DFT results

r²SCAN gives (110) cleavage of common salt [Fm-3m] (stepped cut, 5.60 × 7.92 Å cell) (remark: not checked against measurements) a relaxed work of separation (both faces together, for the lowest structure found in r2SCAN) of 0.650 J/m². r²SCAN on HSE06 geometries gives Mg on Zn's site next to Zn on Ga's site in InGaZnO4 [P2/m] (Ga and Zn ordered in rows, charge 0, spin 1/2, about C1 symmetry, nucleus: Zn with 4 O at 1.94 to 1.99 Å, part of the defect, 2.54 Å from the atom with the most spin) a quadrupole coupling eQVzz/h of ⁶⁷Zn of 6.96 MHz and a net spin on the atom (in its Voronoi cell) of 0.024 electrons. PBEsol on HSE06 geometries predicts that S_O in α-quartz silicon(IV) oxide [P3221] (charge +1, spin 1/2, about C1 symmetry, nucleus: O with 2 Si at 1.62 Å, 3.11 Å from the atom with the most spin) has an isotropic ¹⁷O hyperfine coupling a of -9.02 MHz, an axial ¹⁷O hyperfine coupling b (A∥ = a + 2b) of -5.20 MHz, a quadrupole coupling eQVzz/h of ¹⁷O of -4.94 MHz and a net spin on the atom (in its Voronoi cell) of 0.034 electrons. r²SCAN predicts that an O atom (bonded to 3 In at 2.06 to 2.20 Å) in amorphous multicomponent oxide with In, Ga and Zn cations in a mole ratio of 2:1:1 (pristine structure from quench run 5) (remark: such values missed their lab check; a learned potential made the glass) has a quadrupole coupling C_Q of ¹⁷O of 3.66 MHz and a field-gradient asymmetry η of 0.67. DD-PBE0 gives the F_O defect in a-In-Ga-Zn-O with a cation ratio of In:Ga:Zn = 1:3:6 (O site originally coordinated by Ga (1.83 Å) and three Zn (1.94, 1.94 and 2.40 Å)) (remark: a learned potential made the glass; not checked against measurements; one site in one model) a transition level below conduction band (+1/-1) of -0.19 eV. r²SCAN-D4//ωB97X-D3(BJ) gives the gas-phase oxygen transfer MoO2I2 + CO → MoOI2 + CO2 (remark: the same calculation in ωB97M-V missed its lab check on transition metals' reaction enthalpies) a reaction enthalpy at 298 K of 48.6 kJ/mol. PBEsol (partly with r²SCAN force constants) + T-matrix and Boltzmann transport gives N on O's site in α-Al2O3 [R-3c] (charge +5, N relaxed off the site, like an interstitial beside a vacancy, no free-carrier scattering, 1e20 defects/cm³) (remark: the same calculation in r2SCAN missed its lab check on dopants that give free carriers; the defect's scattering is probably a little low) a mean phonon-defect scattering rate (2 THz) of 4.0 ns⁻¹, a mean phonon-defect scattering rate (3 THz) of 22 ns⁻¹, a mean phonon-defect scattering rate (4 THz) of 110 ns⁻¹, a mean phonon-defect scattering rate (6 THz) of 370 ns⁻¹, a mean phonon-defect scattering rate (8 THz) of 340 ns⁻¹ and a mean phonon-defect scattering rate (12 THz) of 330 ns⁻¹. DFT-LDA gives tetragonal (P42/nmc) ZrO2 with Y on 6.25% of the cation sites and compensating vacancies on 1.56% of the O sites (clamped to the polar phase's (001) plane at +1% biaxial strain, in its own lowest orientation, one quasi-random Zr30Y2O63 cell) (remark: the same calculation in r2SCAN+rVV10 missed its lab check) a mean static permittivity (at fixed strain) of 47.6, a static permittivity normal to the film (at fixed strain, with its fourfold axis in the film's plane) of 58.9, a lowest principal static permittivity (at fixed strain) of 21.4, a middle principal static permittivity (at fixed strain) of 55.0 and a highest principal static permittivity (at fixed strain) of 66.5. rev-vdW-DF2 gives ligand transfer from Al(CH3CH(CH2)CH3)3F* to TaF4* giving Al(CH3CH(CH2)CH3)2F* and Ta(CH3CH(CH2)CH3)F4* on Al-terminated Al3Ta(110) (remark: this method missed its lab check; the barrier may be too low, as DFT didn't follow the whole path) an activation barrier from the separately adsorbed reactants of 1.34 eV. r²SCAN+rVV10 predicts that a free-standing (001)-cut slab of Pbca TiO2 (brookite) containing 6 layers of metal atoms (9.2 × 5.4 × 5.1 Å cell setting, bare surfaces, lateral lattice parameters relaxed, areas from the unrelaxed slab) (remark: not checked against measurements) has a mean bond length in cation layer 1 (counted from the surface, mean of both faces) of 1.837 Å, a mean bond length in cation layer 2 (counted from the surface, mean of both faces) of 1.916 Å and a mean bond length in cation layer 3 (counted from the surface, mean of both faces) of 1.943 Å. rev-vdW-DF2//r²SCAN+rVV10 gives the reaction O-H* + HfCl4 → O-HfCl3* + HCl at a full inhibitor layer of butanethiol (bound by BuSH + OH* → C4H9S* + H2O; 4.1 per nm²), less one molecule per cell, on amorphous MoO3 with 4.1 OH/nm² (model of the native oxide on Mo) (1.46 nm² supercell) (remark: not checked against measurements; from a constrained structure, not a true saddle; one patch of a glass that a learned potential made; the products lie above the transition state) a transition-state energy (relative to the separated reactants) of -0.59 eV and a shift of the transition-state energy by the inhibitor (inhibited less uninhibited surface, each at its best site) of -0.10 eV. ωB97M-V//ωB97X-D3(BJ) gives the gas-phase dissociation InMe2I → InMe2 + I (remark: not checked against measurements) a bond dissociation energy at 0 K of 3.13 eV. ωB97M(2)//PBE0-D3(BJ) predicts that the gas-phase reaction P(iBu)Cl2 → PCl2 + iBu has a bond dissociation enthalpy at 298 K of 296.8 kJ/mol. rev-vdW-DF2//r²SCAN+rVV10 predicts that the reaction [CH2O]* + Mo(NtBu)2(NMe2)2 → NMe2* + [CH2O]Mo(NtBu)2(NMe2)* (Mo(NtBu)2(NMe2)2 = bis(tert-butylimido)bis(dimethylamido)molybdenum) at a full inhibitor layer of trimethoxy(propyl)silane (bound by Si(nPr)(OMe)3 → SiC5H13O2* + CH2O* + ½ H2; 2.0 per nm²), less one molecule per cell, on bare W(110) (1.48 nm² cell) (remark: not checked against measurements; the reference layer relaxed to a lower form) has a reaction energy (from the separated reactants to the adsorbed products) of -1.40 eV. PBEsol on HSE06 geometries gives V_Ga in zinc-blende gallium monoarsenide [F-43m] (charge -2, spin 1/2, about C3v symmetry, nucleus: Ga with 4 As at 2.45 to 2.46 Å, 4.73 Å from the atom with the most spin, mean of 3 alike) (remark: sensitive to the k-mesh) a net spin on the atom (in its Voronoi cell) of 0.000 electrons. r²SCAN+rVV10 predicts that W-substitutional Co in freestanding ML 2H-WS2 (remark: such values missed their lab check) has a transition level above valence band (+1/0) of 0.26 eV, a transition level below conduction band (+1/0) of 1.71 eV, a transition level relative to the vacuum level (+1/0) of -5.69 eV, a transition level above valence band (0/-1) of 1.27 eV, a transition level below conduction band (0/-1) of 0.70 eV and a transition level relative to the vacuum level (0/-1) of -4.68 eV. a collision-limit estimate on ωB97M-V//PBE0-D3(BJ) predicts that the gas-phase reaction ZrCl3(NHMe) → ZrCl3 + NHMe (remark: not checked against measurements) has a log10 of an upper bound on the high-pressure rate constant in s⁻¹ (200 °C) of -24.4, a log10 of an upper bound on the high-pressure rate constant in s⁻¹ (300 °C) of -16.9 and a log10 of an upper bound on the high-pressure rate constant in s⁻¹ (400 °C) of -11.7. PBE0-D3(BJ)//ωB97X-D3(BJ) predicts that gaseous Mo(CO)(PF3) (name: carbonyl(trifluorophosphine)molybdenum) (remark: not checked against measurements) has an anion vertical detachment energy of 1.76 eV. r²SCAN+rVV10 gives the etch step (*N)SiF3 + HF(g) → *NH + SiF4(g) (HF breaking the last Si-N back bond, with a neighbouring group of the surface as the proton's relay; once the site has reacted with 2 HF; the site also has a dative bond to *NH2) on a-Si3N4 surface model with 4.3 NH2 sites and 4.3 NH sites per nm² (attack on the 1.73 Å bond of Si, initially 1.61, 1.61 and 1.63 Å from its three F neighbours and 1.73 and 2.15 Å from its two N neighbours, 1.16 nm² slab cell) (remark: its edge-sharing tetrahedra may be unusually reactive; one patch of a glass that a learned potential made; one site of one small amorphous model; the surface is metastable, as it has a lower form) a highest occupied level of the slab (after the step, with any gaseous product gone, relative to vacuum) of -4.64 eV, a lowest unoccupied level of the slab (after the step, with any gaseous product gone, relative to vacuum) of -0.78 eV and a change in the cell's outward dipole (after the step, with any gaseous product gone, from the surface before the step) of 0.18 e Å. PBEsol on rescaled r²SCAN geometries predicts that interstitial I in Rh [Fm-3m] (most stable site, I taken from HI with release of H2) (remark: not checked against measurements; the small cell strains the interstitial, raising its energy) has a solution energy (without zero-point energy) of 8.65 eV and a solution energy (with zero-point energy from r2SCAN) of 8.69 eV. r²SCAN+rVV10 predicts that tetragonal (P42/nmc) ZrO2 with La on 6.25% of the cation sites and compensating vacancies on 1.56% of the O sites (clamped to the polar phase's (111) plane at 0% biaxial strain, in its own lowest orientation, one quasi-random Zr30La2O63 cell) (remark: not checked against measurements) has a shortest edge of the pseudocubic cell of 5.126 Å, a middle edge of the pseudocubic cell of 5.128 Å and a longest edge of the pseudocubic cell of 5.239 Å. RPBE on r²SCAN geometries predicts that Cu diffusion via vacancies in molybdenum hemicarbide [Pbcn] (on the Mo site, paired with a V_Mo, axes a < c < b, rich limits from the pure elements or spontaneous vacancy formation, competing phases ignored) (remark: the same calculation in r2SCAN missed its lab check; diffusion in real samples may be far faster) has an activation energy of diffusion with equilibrium vacancies (Mo-rich) of 4.93 eV and an activation energy of diffusion with equilibrium vacancies (C-rich) of 4.65 eV. LAK with a full core hole on r²SCAN geometries predicts that an O atom (neighbours Zn at 1.95 Å (which has 4 O), In at 2.11 Å (5 O), In at 2.16 Å (6 O), In at 2.24 Å (6 O)) in amorphous multicomponent oxide with In, Ga and Zn cations in a mole ratio of 2:2:1 (quenched structure 3, no defects, broadening of 1 eV, energy axis shifted so the ZnO peak matches experiment) (remark: such values missed their lab check; a learned potential made the glass) has an onset of the O K-edge absorption (where the cross-section reaches 0.25 Mb) of 531.82 eV, a centroid of the O K-edge absorption (over 528 to 548 eV) of 538.59 eV, a peak energy of the O K-edge absorption (1st of 5 peaks) of 533.5 eV, a peak energy of the O K-edge absorption (2nd of 5 peaks) of 535.2 eV, a peak energy of the O K-edge absorption (3rd of 5 peaks) of 538.7 eV and a peak energy of the O K-edge absorption (4th of 5 peaks) of 543.9 eV. rev-vdW-DF2 gives an extra Au atom on the surface of free-standing pentagonal monolayer PdS2 (remark: not checked against measurements) a formation energy when neutral (from fcc Au) of 2.13 eV. LC-ωPBE-D3(BJ)/SMD//B3LYP-D4 gives F⁻ attack on an Al(OH)2(H2O)-NHAl(OH)2(H2O) cluster representing AlN with Al–N bond rupture in aqueous medium (3 added explicit waters, c(etchant) = 1 mol/L, via initial addition of the new group to the metal) (remark: this method missed its lab check; the metal has fewer neighbors than in many solids, so may react far more easily than its film; the metal may hold too few waters; ωB97M-V's barriers on metals are below measured ones; forms with a further bridge, which can be much lower, were left out) a Gibbs energy barrier at 25 °C (largest rise from the reactants or any minimum reached first) of 56.1 kJ/mol and a log10 of the Eyring rate per bond in s⁻¹ (25 °C, 1 mol/L of etchant) of 3.0. PBEsol ΔSCF on r²SCAN+rVV10 geometries gives a C atom (in C4F5; bonded to 2 F and C, and to Ir of the surface) of reacted hexafluorobutadiene (split into F (on Ir) and C4F5 (on Ir and O)) on Ir(111), with a quarter layer of O in fcc hollows (2×2) (coverage 0.98 per nm²) (remark: not checked against measurements; other products may be lower) a core-level C 1s binding-energy shift (relative to C bonded to 2 F and C in gaseous C4F6, after adding the adsorbate-free surface's work function) of -2.79 eV. HSE06 on r²SCAN+rVV10 geometries predicts that Lu-substituted wurtzite GaN (8.33% cation-site substitution) ((0001) growth plane, -3% biaxial strain, disorder represented by a single quasi-random Ga44Lu4N48 supercell) (remark: this method missed its lab check) has a calculated band gap (counting any defect levels) of 3.39 eV. rev-vdW-DF2 with spin-orbit coupling predicts that a stack of 3 MoSe2 monolayers arranged AbA, BcB, CaC from bottom to top (sites labeled bottom to top, uppercase for anions and lowercase for cations) (remark: not checked against measurements) has a share of the conduction band minimum on layer 2 from the bottom of 46 % and a share of the conduction band minimum on layer 3 from the bottom of 16 %. r²SCAN gives an N vacancy in the interfacial region of pseudomorphic Al0.25Ga0.75N on GaN(0001) (6.0 Å into the Al0.25Ga0.75N from interface 1, the Ga face, (0001), of GaN against Al0.25Ga0.75N, at a site bonded to 1 Al + 3 Ga, Fermi level at the VBM of GaN, against N2 molecules) (remark: one site in one model; not checked against measurements) a formation energy (charge +3) of 1.98 eV, a formation energy (charge +2) of 2.14 eV, a formation energy (charge +1) of 2.13 eV, a formation energy (charge 0) of 4.73 eV and a formation energy (charge -1) of 7.59 eV. harmonic transition-state theory on RPBE//rev-vdW-DF2 gives the reaction TiNBr3* + H* → TiNBr2* + HBr* on N/Ti-terminated TiN(100) (remark: freeing the products takes more than this barrier; only an estimate, as no saddle converged; a reactant or product has no intact minimum) a log10 of the forward rate constant in s⁻¹ (200 °C, per site at unit coverages) of -0.5, a log10 of the forward rate constant in s⁻¹ (300 °C, per site at unit coverages) of 1.9 and a log10 of the forward rate constant in s⁻¹ (400 °C, per site at unit coverages) of 3.6. PBEsol + Landauer transport gives interstitial N at the Σ11 (113)[1-10] symmetric tilt grain boundary in L12 Al3Sc (1.81 solute atoms per nm²) (remark: the same calculation in r2SCAN missed its lab check on pure metals' clean boundaries; may not be converged) a specific resistance added to the clean boundary's of 0 fΩ m², a specific resistance of 1.71 fΩ m², a mean electron reflection probability of 49.6 % and a Landauer conductance per area of 0.2898 ×10¹⁵ S/m². ωB97M-V/C-PCM//B3LYP-D4 predicts that cleavage of the Si–C bond in Si(OH)F2-CH3, a molecular model of low-k organosilicate glass, by the HF2⁻ ion in water (3 additional explicit water molecules, 1 M etchant, associative mechanism) (remark: this method missed its lab check; B3LYP-D4 and ωB97M-V disagree, so the saddle may be misplaced) has a Gibbs energy barrier at 25 °C (largest rise from the reactants or any minimum reached first) of 125.7 kJ/mol and a log10 of the Eyring rate per bond in s⁻¹ (25 °C, 1 mol/L of etchant) of -9.2.